Simulation summary

Compound & Space group & Functional & Lowest optical phonon at the zone centre (negative if imaginary) [cm⁻¹] \\
\hline
VTi5Al2 & R-3m & MACE-MPA-0 (machine-learned potential) & 86.37 \\
AlRhCu2Ni2 & Imm2 & GGA-PBEsol & -33.20 \\
AsCu$_3$SSe$_3$ & Cm & PET-OMat-S (machine-learned potential) & 65.85 \\
Cu$_5$Ni$_2$Pt & I4/mmm & HSE & 106.2 \\